First-principles data

[scalar-relativistic r²SCAN] Rb–Mo pair (neutral atoms, isolated), rubidium projectile, molybdenum target at rest, energies in the laboratory system, classical scattering by the repulsive branch of the lowest state identified (remark: not checked against measurements): nuclear stopping cross section per target atom at a projectile energy of 189 eV = 462 eV Å², nuclear stopping cross section per target atom at a projectile energy of 567 eV = 868 eV Å², nuclear stopping cross section per target atom at a projectile energy of 1891 eV = 1550 eV Å², nuclear stopping cross section per target atom at a projectile energy of 5672 eV = 2410 eV Å²